{"compound": "SnGeSi4O12", "space_group": "#5", "system": "-2.4% biaxial strain parallel to (001)", "method": "DFT (PBEsol)", "unit cell dimension a [Å]": 8.667, "lattice parameter b [Å]": 4.786, "unit-cell parameter c [Å]": 11.33, "density [g/cc]": 3.502, "average nearest-neighbor distance ⟨d_NN⟩ [Å]": 1.651, "minimum distance from Ge to its nearest neighbors [Å]": 1.740}
{"compound": "LaYO3", "space_group": "P3m1", "method": "GW (G0W0@PBE)", "calculated energy band gap [eV]": 5.65}
{"compound": "Heusler AlTaRu2", "method": "SCAN", "ΔE_f [eV/atom]": -0.93}
{"compound": "PbTi2SnO6", "space_group": "P4/mmm", "system": "at 3 GPa", "method": "HSE06 hybrid DFT", "calculated energy band gap [eV]": 2.23}
{"compound": "In8Te3Se3S2", "space_group": "P3m1", "method": "MACE-MPA-0+D3(BJ) (machine-learned potential)", "ΔE_f [eV/atom]": -0.42}
{"compound": "Al2TeSe", "space_group": "#187", "system": "sheared by +4.5% between the [11-20] and [0001] axes", "method": "GW (G0W0@PBE)", "calculated direct band gap [eV]": 2.158}
{"compound": "Li2AgBi", "space_group": "F-43m", "method": "r2SCAN meta-GGA", "N(E) within ~0.2 eV of E_F [states/eV per atom]": 0.020}
{"compound": "TiO2-II", "space_group": "Pbcn", "system": "-1% uniaxial strain along [001]", "method": "SevenNet-l3i5+D3(BJ) (machine-learned potential)", "lowest q = 0 optical phonon frequency ν_opt (minus sign if imaginary) [cm^-1]": 131.4}